First-principles data

Calculations on a random alloy of Cu2Zn0.375Mg0.625SiS4 (Pmn21) with r2SCAN meta-GGA yield an energy of formation of -0.78 eV per atom.
Calculations on the random-alloy phase of AgIn0.5As0.5Se2 (#166) with r2SCAN meta-GGA yield an energy of formation of -0.29 eV per atom.
With r2SCAN meta-GGA, we obtain for a random alloy of AgIn0.75Bi0.25Se2 (R-3m) an energy of formation of -0.44 eV per atom.
With r2SCAN+rVV10, we obtain for the random-alloy phase of GaSbP (P content 51.1%) (#216) an energy of formation of -0.31 eV per atom.
With r2SCAN+rVV10, we obtain for the random-alloy phase of (Bi0.75Cr0.25)2S3 (#1) (remark: The cell didn't keep the structure that is given, since its atoms moved up to 1.3 Å from their sites, so its values are those of a distorted form) an energy of formation of -0.52 eV per atom.
Calculations on NaAg2IrBr8 (#2) with r2SCAN+rVV10 yield an energy of formation of -0.57 eV per atom.
Calculations on a random alloy of Bi1.267Sb0.733Te3 (R-3m) with r2SCAN+rVV10 yield an energy of formation of -0.22 eV per atom.
Calculations on wurtzite zinc sulfide with r2SCAN meta-GGA yield an energy of formation of -0.98 eV per atom. When ZnS (phase not stated) is measured, the formation enthalpy is -205.6 kJ/mol, or -1.065 eV/atom (298 K).